Simulation summary

1. AlN [P63mc], N vacancy at the threading mixed (a+c) dislocation, Burgers vector 1/3⟨11-23⟩, line along [0001], glide plane (1-100), lowest core structure found, one defect per 10.0 Å of line: r2SCAN (remark: not checked against measurements) charge transition level ε(+3/+2) at the dislocation core, relative to the bulk VBM 1.34 eV, charge transition level ε(+2/+1) at the dislocation core, relative to the bulk VBM 1.51 eV, charge transition level ε(+1/-1) at the dislocation core, relative to the bulk VBM 2.98 eV, charge transition level ε(-1/-2) at the dislocation core, relative to the bulk VBM 3.32 eV, charge transition level ε(-2/-3) at the dislocation core, relative to the bulk VBM 3.47 eV, charge transition level ε(+3/+2) in the bulk, relative to the VBM 0.15 eV
2. gallium(III) arsenide (GaAs) [F-43m], H_i at the As-terminated core of the 90° Shockley partial, Burgers vector 1/6⟨112⟩, line along ⟨110⟩, glide plane (111), core structure: glide set, with the double-period reconstruction, one defect per 16.0 Å of line: HSE06 on r2SCAN geometries (remark: not checked against measurements; includes the potential of a charged line, which depends on the cell) charge transition level ε(-1/-3) at the dislocation core, relative to the bulk VBM 0.97 eV
3. SiC [P63mc], interstitial Ni at the C core of the basal 90° Shockley partial, 4H polytype, Burgers vector 1/3⟨1-100⟩, line along ⟨11-20⟩, glide plane (0001), core structure: glide set, with the double-period reconstruction, one defect per 12.3 Å of line: r2SCAN (remark: not checked against measurements) charge transition level ε(+1/0) at the dislocation core, relative to the bulk VBM 0.72 eV, charge transition level ε(0/-1) at the dislocation core, relative to the bulk VBM 1.71 eV, charge transition level ε(+1/0) in the bulk, relative to the VBM 0.23 eV
4. gallium(III) nitride (GaN) [P6_3mc], V_Ga at the c-type threading screw dislocation, Burgers vector [0001], line along [0001], lowest core structure found, one defect per 10.4 Å of line: r2SCAN (remark: not checked against measurements) charge transition level ε(+1/0) at the dislocation core, relative to the bulk VBM 1.14 eV, charge transition level ε(0/-1) at the dislocation core, relative to the bulk VBM 1.55 eV, charge transition level ε(+1/0) in the bulk, relative to the VBM 0.06 eV, charge transition level ε(0/-1) in the bulk, relative to the VBM 1.00 eV, charge transition level ε(-1/-2) in the bulk, relative to the VBM 1.33 eV, charge transition level ε(-2/-3) in the bulk, relative to the VBM 1.77 eV
5. silicon (Si) [Fd-3m], Lomer edge dislocation with an Ta interstitial, Burgers vector 1/2⟨110⟩, line along ⟨110⟩, glide plane (001), core structure: 5/7 ring, one defect per 15.4 Å of line: r2SCAN (remark: not checked against measurements; the crystal between the cell's cores is strongly sheared) charge transition level ε(0/-1) at the dislocation core, relative to the bulk VBM 0.26 eV, charge transition level ε(+2/+1) in the bulk, relative to the VBM 0.13 eV, charge transition level ε(+1/0) in the bulk, relative to the VBM 0.27 eV, charge transition level ε(0/-1) in the bulk, relative to the VBM 0.65 eV
6. Ge [Fd-3m], interstitial Cl at the 90° Shockley partial, Burgers vector 1/6⟨112⟩, line along ⟨110⟩, glide plane (111), core structure: glide set, with the double-period reconstruction, one defect per 16.1 Å of line: r2SCAN (remark: not checked against measurements) charge transition level ε(+1/-1) at the dislocation core, relative to the bulk VBM 0.18 eV